Computed values

At the DFT (r2SCAN) level, a slab model of the (11-20) surface of Ge1 La1 Rh1 (thickness: approx. 8 Å, indexing: ordered cell, substitution: Pb for outermost Ge) shows an electron work function of 3.9 eV.